Relaxed structures from a DFT study of Co on Ga's site at the threading edge (a-type) dislocation in GaN (P63mc)

They can include metastable forms and reference structures, such as a clean host or a free molecule. Learned potentials proposed many of the starting structures, and made any amorphous part.

The defect in the perfect supercell (CoGa335N336, charge -1, net moment 3 μB), relaxed in r2SCAN:
672
Lattice="17.5099 -19.2996 0 20.6935 19.2996 0 0 0 10.3674" pbc="T T T"
N 15.917 -14.7 1.943
N 19.103 -14.7 1.943
N 22.288 -14.703 1.945
N 11.141 -11.946 1.948
N 14.324 -11.944 1.947
N 17.51 -11.945 1.944
N 20.696 -11.944 1.947
N 23.879 -11.946 1.948
N 9.55 -9.19 1.949
N 12.733 -9.188 1.949
N 15.918 -9.189 1.948
N 19.102 -9.189 1.948
N 22.287 -9.188 1.949
N 25.47 -9.19 1.95
N 7.959 -6.433 1.949
N 11.142 -6.432 1.95
N 14.326 -6.432 1.95
N 17.51 -6.432 1.95
N 20.694 -6.432 1.95
N 30.244 -6.434 1.95
N 6.368 -3.677 1.948
N 9.551 -3.676 1.949
N 28.652 -3.676 1.95
N 31.835 -3.677 1.948
N 1.595 -0.922 1.943
N 4.777 -0.92 1.944
N 7.96 -0.919 1.948
N 11.143 -0.919 1.95
N 27.06 -0.919 1.95
N 30.243 -0.919 1.948
N 33.426 -0.92 1.944
N 36.608 -0.923 1.943
N 3.188 1.837 1.943
N 6.371 1.839 1.947
N 9.553 1.838 1.949
N 28.65 1.838 1.949
N 31.832 1.839 1.947
N 35.015 1.837 1.943
N 7.961 4.596 1.948
N 11.144 4.595 1.95
N 27.059 4.595 1.95
N 30.242 4.596 1.948
N 33.425 4.596 1.945
N 9.552 7.353 1.95
N 28.651 7.352 1.949
N 17.51 10.108 1.95
N 20.693 10.108 1.95
N 23.877 10.108 1.95
N 27.06 10.108 1.95
N 15.917 12.864 1.949
N 19.101 12.864 1.948
N 22.285 12.864 1.948
N 25.47 12.864 1.949
N 17.508 15.619 1.947
N 20.693 15.621 1.945
N 23.879 15.62 1.947
N 17.51 -17.462 2.004
N 23.878 -6.432 1.95
N 27.061 -6.433 1.95
N 12.735 -3.676 1.95
N 15.918 -3.676 1.95
N 19.102 -3.676 1.95
N 22.285 -3.676 1.951
N 25.469 -3.676 1.95
N 14.327 -0.919 1.95
N 17.51 -0.919 1.951
N 20.693 -0.919 1.951
N 23.877 -0.919 1.951
N 12.736 1.838 1.95
N 15.919 1.838 1.951
N 19.102 1.838 1.951
N 22.285 1.838 1.951
N 25.467 1.838 1.95
N 14.327 4.595 1.951
N 17.51 4.595 1.951
N 20.693 4.595 1.951
N 23.876 4.595 1.951
N 12.735 7.352 1.95
N 15.918 7.352 1.951
N 19.102 7.351 1.951
N 22.285 7.351 1.95
N 25.468 7.352 1.95
N 11.143 10.109 1.95
N 14.326 10.108 1.95
Ga 14.334 -15.628 2.577
Ga 17.51 -15.642 2.576
Ga 20.686 -15.628 2.577
Ga 12.737 -12.869 2.584
Ga 15.919 -12.873 2.58
Ga 19.1 -12.873 2.581
Ga 22.283 -12.869 2.585
Ga 11.143 -10.111 2.587
Ga 14.326 -10.112 2.586
Ga 17.51 -10.114 2.585
Ga 20.693 -10.112 2.587
Ga 23.876 -10.111 2.587
Ga 27.06 -10.11 2.588
Ga 9.55 -7.352 2.588
Ga 12.734 -7.353 2.588
Ga 15.918 -7.355 2.587
Ga 19.101 -7.355 2.587
Ga 22.285 -7.353 2.588
Ga 25.469 -7.353 2.588
Ga 28.653 -7.352 2.588
Ga 4.773 -4.594 2.586
Ga 7.957 -4.594 2.587
Ga 11.141 -4.595 2.588
Ga 14.325 -4.596 2.588
Ga 17.509 -4.597 2.589
Ga 20.693 -4.596 2.589
Ga 23.878 -4.595 2.589
Ga 27.062 -4.595 2.588
Ga 30.246 -4.594 2.587
Ga 3.178 -1.834 2.58
Ga 6.363 -1.836 2.585
Ga 9.548 -1.837 2.587
Ga 12.733 -1.838 2.589
Ga 15.917 -1.839 2.589
Ga 19.101 -1.839 2.589
Ga 22.286 -1.839 2.589
Ga 25.47 -1.838 2.589
Ga 28.655 -1.837 2.588
Ga 31.841 -1.836 2.585
Ga 35.025 -1.834 2.58
Ga 1.576 0.928 2.576
Ga 4.769 0.921 2.58
Ga 7.956 0.92 2.587
Ga 11.141 0.919 2.588
Ga 14.326 0.919 2.589
Ga 17.51 0.919 2.59
Ga 20.694 0.919 2.59
Ga 23.878 0.919 2.589
Ga 27.062 0.919 2.588
Ga 30.247 0.92 2.587
Ga 33.434 0.921 2.58
Ga 36.628 0.928 2.576
Ga 6.363 3.675 2.585
Ga 9.549 3.676 2.587
Ga 12.733 3.676 2.589
Ga 15.918 3.676 2.589
Ga 19.102 3.676 2.59
Ga 22.286 3.676 2.589
Ga 25.47 3.676 2.589
Ga 28.655 3.676 2.587
Ga 31.84 3.676 2.585
Ga 7.957 6.432 2.587
Ga 11.141 6.433 2.588
Ga 14.326 6.433 2.589
Ga 17.51 6.434 2.589
Ga 20.694 6.434 2.589
Ga 23.878 6.434 2.589
Ga 27.062 6.433 2.588
Ga 30.246 6.432 2.587
Ga 12.734 9.19 2.589
Ga 15.918 9.191 2.589
Ga 19.102 9.191 2.588
Ga 22.285 9.191 2.588
Ga 25.469 9.191 2.588
Ga 28.653 9.19 2.588
Ga 14.327 11.948 2.588
Ga 17.511 11.949 2.587
Ga 20.694 11.95 2.587
Ga 23.876 11.949 2.587
Ga 27.06 11.948 2.588
Ga 15.92 14.706 2.587
Ga 19.103 14.708 2.585
Ga 22.284 14.708 2.585
Ga 20.694 17.47 2.577
N 14.324 -15.622 4.532
N 17.51 -15.614 4.541
N 20.695 -15.622 4.532
N 12.733 -12.865 4.538
N 15.917 -12.862 4.535
N 19.103 -12.862 4.535
N 22.287 -12.865 4.538
N 11.142 -10.109 4.54
N 14.325 -10.107 4.54
N 17.51 -10.108 4.539
N 20.695 -10.107 4.54
N 23.878 -10.108 4.541
N 27.061 -10.109 4.542
N 9.551 -7.352 4.541
N 12.734 -7.351 4.541
N 15.918 -7.351 4.541
N 19.102 -7.351 4.541
N 22.286 -7.351 4.542
N 25.469 -7.352 4.542
N 28.652 -7.352 4.542
N 4.777 -4.597 4.54
N 7.959 -4.596 4.541
N 11.143 -4.595 4.542
N 14.326 -4.595 4.542
N 17.51 -4.595 4.542
N 20.694 -4.595 4.542
N 23.877 -4.594 4.542
N 27.06 -4.595 4.542
N 30.244 -4.596 4.541
N 3.187 -1.841 4.535
N 6.368 -1.839 4.539
N 9.552 -1.838 4.541
N 12.735 -1.838 4.542
N 15.918 -1.838 4.543
N 19.102 -1.838 4.543
N 22.285 -1.838 4.543
N 25.468 -1.838 4.542
N 28.651 -1.838 4.541
N 31.835 -1.839 4.539
N 35.017 -1.842 4.535
N 1.6 0.914 4.541
N 4.78 0.918 4.535
N 7.962 0.919 4.54
N 11.144 0.919 4.542
N 14.327 0.919 4.543
N 17.51 0.919 4.543
N 20.693 0.919 4.543
N 23.876 0.919 4.543
N 27.059 0.919 4.542
N 30.242 0.919 4.54
N 33.423 0.918 4.535
N 36.604 0.914 4.541
N 6.369 3.677 4.538
N 9.552 3.676 4.541
N 12.735 3.676 4.542
N 15.918 3.676 4.543
N 19.102 3.676 4.543
N 22.285 3.676 4.543
N 25.468 3.676 4.542
N 28.651 3.676 4.541
N 31.834 3.677 4.538
N 7.96 6.434 4.54
N 11.143 6.433 4.542
N 14.326 6.433 4.542
N 17.51 6.433 4.543
N 20.693 6.433 4.543
N 23.877 6.433 4.542
N 27.06 6.433 4.542
N 30.243 6.434 4.54
N 12.734 9.19 4.542
N 15.918 9.189 4.542
N 19.101 9.189 4.542
N 22.285 9.189 4.542
N 25.469 9.19 4.542
N 28.652 9.19 4.541
N 14.326 11.946 4.542
N 17.509 11.946 4.541
N 20.693 11.946 4.54
N 23.877 11.946 4.541
N 27.061 11.946 4.541
N 15.917 14.702 4.54
N 19.101 14.703 4.538
N 22.285 14.703 4.538
N 20.693 17.459 4.532
Ga 17.51 -17.462 5.169
Ga 15.92 -14.707 5.174
Ga 19.099 -14.707 5.174
Ga 22.28 -14.708 5.176
Ga 14.329 -11.95 5.177
Ga 17.51 -11.952 5.176
Ga 20.691 -11.95 5.177
Ga 11.145 -11.949 5.178
Ga 23.874 -11.949 5.179
Ga 9.551 -9.191 5.179
Ga 12.735 -9.192 5.179
Ga 15.918 -9.193 5.178
Ga 19.101 -9.193 5.178
Ga 22.284 -9.192 5.179
Ga 25.468 -9.191 5.18
Ga 7.958 -6.433 5.179
Ga 11.142 -6.433 5.18
Ga 14.326 -6.435 5.18
Ga 17.51 -6.435 5.18
Ga 20.693 -6.435 5.18
Ga 23.877 -6.434 5.18
Ga 27.061 -6.433 5.18
Ga 30.245 -6.432 5.18
Ga 6.365 -3.674 5.178
Ga 9.549 -3.676 5.179
Ga 12.733 -3.677 5.18
Ga 15.918 -3.677 5.181
Ga 19.101 -3.677 5.181
Ga 22.285 -3.677 5.181
Ga 25.47 -3.676 5.181
Ga 28.654 -3.675 5.18
Ga 31.838 -3.674 5.178
Ga 1.591 -0.916 5.174
Ga 4.771 -0.917 5.176
Ga 7.956 -0.918 5.178
Ga 11.141 -0.919 5.18
Ga 14.325 -0.92 5.181
Ga 17.509 -0.92 5.181
Ga 20.694 -0.92 5.181
Ga 23.878 -0.919 5.181
Ga 27.062 -0.919 5.18
Ga 30.247 -0.918 5.178
Ga 33.432 -0.917 5.176
Ga 36.612 -0.916 5.174
Ga 3.18 1.837 5.174
Ga 6.363 1.837 5.177
Ga 9.549 1.838 5.179
Ga 12.733 1.838 5.181
Ga 15.918 1.838 5.181
Ga 19.102 1.838 5.181
Ga 22.286 1.838 5.181
Ga 25.47 1.838 5.181
Ga 28.655 1.838 5.179
Ga 31.84 1.837 5.177
Ga 35.023 1.837 5.174
Ga 7.956 4.594 5.179
Ga 11.141 4.595 5.18
Ga 14.325 4.595 5.181
Ga 17.51 4.595 5.181
Ga 20.694 4.595 5.181
Ga 23.878 4.595 5.181
Ga 27.062 4.595 5.18
Ga 30.248 4.594 5.178
Ga 33.433 4.592 5.176
Ga 9.549 7.351 5.18
Ga 12.733 7.352 5.181
Ga 15.918 7.353 5.181
Ga 19.102 7.353 5.181
Ga 22.286 7.353 5.181
Ga 25.47 7.353 5.18
Ga 28.654 7.352 5.179
Ga 11.142 10.109 5.18
Ga 14.326 10.11 5.18
Ga 17.51 10.111 5.18
Ga 20.694 10.111 5.18
Ga 23.877 10.111 5.18
Ga 27.061 10.11 5.18
Ga 15.919 12.868 5.179
Ga 19.102 12.87 5.179
Ga 22.285 12.87 5.178
Ga 25.468 12.868 5.179
Ga 17.511 15.627 5.177
Ga 20.694 15.63 5.176
Ga 23.876 15.627 5.177
N 17.51 -17.462 7.122
N 15.912 -14.701 7.121
N 19.108 -14.7 7.121
N 22.288 -14.703 7.129
N 11.141 -11.946 7.132
N 14.324 -11.945 7.129
N 17.51 -11.947 7.13
N 20.695 -11.944 7.13
N 23.879 -11.946 7.132
N 9.55 -9.19 7.133
N 12.733 -9.189 7.132
N 15.918 -9.189 7.132
N 19.102 -9.189 7.132
N 22.287 -9.188 7.132
N 25.47 -9.189 7.133
N 7.959 -6.433 7.133
N 11.142 -6.432 7.133
N 14.326 -6.432 7.133
N 17.51 -6.432 7.133
N 20.694 -6.433 7.133
N 23.878 -6.432 7.134
N 27.061 -6.433 7.134
N 30.244 -6.434 7.133
N 6.368 -3.677 7.132
N 9.551 -3.676 7.133
N 12.735 -3.676 7.134
N 15.918 -3.676 7.134
N 19.102 -3.676 7.134
N 22.285 -3.676 7.134
N 25.469 -3.676 7.134
N 28.652 -3.676 7.133
N 31.835 -3.677 7.132
N 1.592 -0.927 7.121
N 4.776 -0.919 7.13
N 7.96 -0.919 7.132
N 11.143 -0.919 7.133
N 14.327 -0.919 7.134
N 17.51 -0.919 7.135
N 20.693 -0.919 7.135
N 23.877 -0.919 7.134
N 27.06 -0.919 7.133
N 30.243 -0.919 7.132
N 33.428 -0.919 7.13
N 36.611 -0.927 7.121
N 3.19 1.842 7.122
N 6.37 1.838 7.13
N 9.553 1.838 7.133
N 12.736 1.838 7.134
N 15.918 1.838 7.135
N 19.102 1.838 7.135
N 22.285 1.838 7.135
N 25.468 1.838 7.134
N 28.65 1.838 7.133
N 31.833 1.838 7.13
N 35.013 1.842 7.121
N 7.961 4.596 7.132
N 11.144 4.595 7.133
N 14.327 4.595 7.134
N 17.51 4.595 7.135
N 20.693 4.595 7.135
N 23.876 4.595 7.134
N 27.059 4.595 7.133
N 30.242 4.596 7.132
N 33.425 4.597 7.129
N 9.552 7.353 7.133
N 12.735 7.352 7.134
N 15.918 7.352 7.134
N 19.102 7.351 7.134
N 22.285 7.351 7.134
N 25.468 7.352 7.134
N 28.651 7.352 7.133
N 11.143 10.109 7.134
N 14.326 10.108 7.134
N 17.509 10.108 7.133
N 20.693 10.108 7.133
N 23.877 10.108 7.133
N 27.06 10.109 7.133
N 15.917 12.864 7.133
N 19.101 12.864 7.132
N 22.285 12.864 7.132
N 25.469 12.864 7.132
N 17.508 15.62 7.13
N 20.693 15.62 7.129
N 23.878 15.62 7.129
Ga 14.331 -15.626 7.769
Ga 17.51 -15.625 7.781
Ga 20.689 -15.626 7.769
Ga 12.737 -12.869 7.769
Ga 15.918 -12.873 7.771
Ga 19.101 -12.874 7.771
Ga 22.283 -12.869 7.769
Ga 11.143 -10.111 7.771
Ga 14.326 -10.112 7.77
Ga 17.51 -10.115 7.77
Ga 20.693 -10.112 7.771
Ga 23.876 -10.111 7.771
Ga 27.06 -10.11 7.772
Ga 9.55 -7.352 7.771
Ga 12.734 -7.353 7.771
Ga 15.918 -7.355 7.771
Ga 19.101 -7.355 7.771
Ga 22.285 -7.353 7.772
Ga 25.469 -7.353 7.772
Ga 28.653 -7.352 7.772
Ga 4.773 -4.594 7.77
Ga 7.957 -4.594 7.771
Ga 11.141 -4.595 7.772
Ga 14.325 -4.596 7.772
Ga 17.509 -4.597 7.772
Ga 20.693 -4.596 7.772
Ga 23.878 -4.595 7.772
Ga 27.062 -4.595 7.772
Ga 30.247 -4.594 7.771
Ga 3.177 -1.835 7.771
Ga 6.362 -1.835 7.77
Ga 9.548 -1.837 7.771
Ga 12.733 -1.838 7.772
Ga 15.917 -1.839 7.773
Ga 19.101 -1.839 7.773
Ga 22.286 -1.839 7.773
Ga 25.47 -1.838 7.772
Ga 28.655 -1.837 7.771
Ga 31.841 -1.835 7.77
Ga 35.026 -1.834 7.771
Ga 1.59 0.92 7.78
Ga 4.769 0.922 7.771
Ga 7.956 0.92 7.771
Ga 11.141 0.919 7.772
Ga 14.325 0.919 7.773
Ga 17.51 0.919 7.773
Ga 20.694 0.919 7.773
Ga 23.878 0.919 7.773
Ga 27.062 0.919 7.772
Ga 30.247 0.92 7.771
Ga 33.434 0.923 7.771
Ga 36.613 0.92 7.781
Ga 6.364 3.675 7.769
Ga 9.549 3.676 7.771
Ga 12.733 3.676 7.772
Ga 15.918 3.676 7.773
Ga 19.102 3.676 7.773
Ga 22.286 3.676 7.773
Ga 25.47 3.676 7.772
Ga 28.654 3.676 7.771
Ga 31.84 3.675 7.769
Ga 7.957 6.432 7.771
Ga 11.142 6.433 7.772
Ga 14.326 6.433 7.773
Ga 17.51 6.434 7.773
Ga 20.694 6.434 7.773
Ga 23.878 6.434 7.772
Ga 27.062 6.433 7.772
Ga 30.246 6.432 7.771
Ga 12.734 9.19 7.772
Ga 15.918 9.191 7.772
Ga 19.102 9.191 7.772
Ga 22.285 9.191 7.772
Ga 25.469 9.191 7.772
Ga 28.653 9.19 7.771
Ga 14.327 11.948 7.772
Ga 17.511 11.949 7.771
Ga 20.694 11.95 7.771
Ga 23.877 11.949 7.771
Ga 27.06 11.948 7.771
Ga 15.92 14.706 7.771
Ga 19.103 14.708 7.769
Ga 22.284 14.708 7.769
Ga 20.694 17.467 7.769
N 14.322 -15.621 9.72
N 17.51 -15.562 9.697
N 20.698 -15.621 9.72
N 12.731 -12.864 9.722
N 15.909 -12.852 9.722
N 19.111 -12.852 9.722
N 22.289 -12.864 9.722
N 11.141 -10.108 9.724
N 14.323 -10.103 9.723
N 17.51 -10.105 9.723
N 20.697 -10.103 9.723
N 23.879 -10.108 9.725
N 27.062 -10.109 9.725
N 9.55 -7.352 9.725
N 15.918 -7.35 9.725
N 19.102 -7.35 9.725
N 25.469 -7.351 9.726
N 28.652 -7.353 9.726
N 12.733 -7.35 9.725
N 22.287 -7.349 9.725
N 4.779 -4.601 9.723
N 7.96 -4.596 9.724
N 11.143 -4.594 9.725
N 14.326 -4.594 9.726
N 17.51 -4.594 9.726
N 20.694 -4.594 9.726
N 23.877 -4.594 9.726
N 27.06 -4.595 9.726
N 30.243 -4.596 9.725
N 3.191 -1.853 9.722
N 35.012 -1.853 9.722
N 6.37 -1.84 9.723
N 9.552 -1.838 9.725
N 12.735 -1.838 9.726
N 15.918 -1.838 9.726
N 19.102 -1.838 9.726
N 22.285 -1.838 9.726
N 25.468 -1.838 9.726
N 28.651 -1.838 9.725
N 31.833 -1.84 9.723
N 1.645 0.888 9.697
N 4.792 0.92 9.722
N 7.966 0.919 9.723
N 11.146 0.919 9.725
N 14.327 0.919 9.726
N 17.51 0.919 9.727
N 20.693 0.919 9.727
N 23.876 0.919 9.726
N 27.058 0.919 9.725
N 30.237 0.919 9.723
N 33.411 0.92 9.722
N 36.558 0.888 9.697
N 6.371 3.678 9.722
N 9.553 3.677 9.725
N 12.736 3.676 9.726
N 15.918 3.676 9.726
N 19.102 3.676 9.727
N 22.285 3.676 9.726
N 25.468 3.676 9.726
N 28.65 3.677 9.725
N 31.832 3.678 9.722
N 7.961 6.434 9.724
N 11.144 6.433 9.725
N 14.327 6.433 9.726
N 17.51 6.432 9.726
N 20.693 6.432 9.726
N 23.876 6.433 9.726
N 27.059 6.433 9.725
N 30.242 6.434 9.724
N 12.734 9.189 9.726
N 15.918 9.189 9.726
N 19.101 9.189 9.726
N 22.285 9.189 9.725
N 25.468 9.189 9.725
N 28.652 9.19 9.725
N 14.325 11.945 9.725
N 17.509 11.945 9.725
N 20.693 11.944 9.724
N 23.877 11.945 9.724
N 27.062 11.945 9.725
N 15.915 14.698 9.723
N 19.101 14.7 9.722
N 22.285 14.7 9.722
N 20.693 17.457 9.72
Co 17.51 -17.462 10.353
Ga 15.933 -14.712 10.351
Ga 19.086 -14.712 10.352
Ga 22.279 -14.708 10.359
Ga 17.51 -11.954 10.356
Ga 11.144 -11.949 10.362
Ga 14.326 -11.947 10.361
Ga 20.694 -11.947 10.361
Ga 23.875 -11.949 10.362
Ga 9.551 -9.191 10.363
Ga 12.734 -9.19 10.363
Ga 15.918 -9.193 10.361
Ga 19.101 -9.193 10.362
Ga 22.286 -9.19 10.363
Ga 25.468 -9.191 10.364
Ga 7.958 -6.433 10.363
Ga 11.142 -6.433 10.363
Ga 14.326 -6.434 10.363
Ga 17.51 -6.435 10.363
Ga 20.693 -6.434 10.364
Ga 23.877 -6.433 10.364
Ga 27.061 -6.433 10.364
Ga 30.245 -6.433 10.363
Ga 6.365 -3.675 10.361
Ga 9.549 -3.675 10.363
Ga 12.733 -3.676 10.364
Ga 15.918 -3.677 10.364
Ga 19.101 -3.677 10.364
Ga 22.285 -3.677 10.364
Ga 25.47 -3.676 10.364
Ga 28.654 -3.675 10.363
Ga 31.838 -3.675 10.362
Ga 1.593 -0.902 10.351
Ga 4.77 -0.916 10.356
Ga 7.956 -0.918 10.362
Ga 11.141 -0.919 10.363
Ga 14.325 -0.92 10.364
Ga 17.51 -0.92 10.365
Ga 20.694 -0.92 10.365
Ga 23.878 -0.919 10.365
Ga 27.062 -0.919 10.364
Ga 30.247 -0.918 10.362
Ga 33.433 -0.916 10.356
Ga 36.611 -0.902 10.352
Ga 3.169 1.829 10.351
Ga 6.368 1.838 10.361
Ga 9.551 1.838 10.363
Ga 12.734 1.838 10.364
Ga 15.918 1.838 10.365
Ga 19.102 1.838 10.365
Ga 22.285 1.838 10.365
Ga 25.469 1.838 10.364
Ga 28.652 1.838 10.363
Ga 31.836 1.838 10.361
Ga 35.034 1.829 10.352
Ga 7.956 4.595 10.362
Ga 11.141 4.595 10.364
Ga 14.326 4.595 10.365
Ga 17.51 4.595 10.365
Ga 20.694 4.595 10.365
Ga 23.878 4.595 10.365
Ga 27.062 4.595 10.364
Ga 30.247 4.595 10.362
Ga 33.435 4.592 10.359
Ga 9.55 7.352 10.364
Ga 12.734 7.352 10.364
Ga 15.918 7.353 10.365
Ga 19.102 7.353 10.365
Ga 22.285 7.353 10.364
Ga 25.469 7.352 10.364
Ga 28.654 7.352 10.363
Ga 11.142 10.109 10.364
Ga 14.326 10.109 10.364
Ga 17.51 10.11 10.364
Ga 20.694 10.11 10.364
Ga 23.877 10.11 10.364
Ga 27.061 10.109 10.363
Ga 15.918 12.866 10.363
Ga 19.102 12.869 10.362
Ga 22.285 12.869 10.362
Ga 25.469 12.866 10.363
Ga 17.51 15.623 10.361
Ga 20.694 15.631 10.359
Ga 23.877 15.623 10.361
